Computed values

Within HISS, a slab model of the (110) surface of Zr3NbPd2 (about 10 Å thick ({110} on the underlying cubic axes), with Cu for the outermost Pd) is found to have a computed band-gap energy of 0.00 eV.
A neutral Cd vacancy (site 1 of 5) in Cd5Zn2Se3Te4 in R3m (42-atom cell, from the pure elements) was studied in hybrid DFT (HSE06) (remark: doubtful: it includes the strain energy of another functional's geometry), where its defect formation energy equals 4.34 eV.
Within r2SCAN+SOC, a (001) slab of MgAgF4 in #14 (8.1 Å film) is found to have a mean density of states in a window of roughly ±0.2 eV centred on EF of 0.730 states/eV per atom.
Substitutional Hf on the Sc site (next to 2 In and 10 Sc) in Sc7In in #225 (1 in 28) was studied in DFT (r2SCAN), where its a equals 9.169 angstrom, its mean distance between the dopant and its 12 nearest neighbours equals 3.202 angstrom and its relative change in volume per atom equals -0.507 %.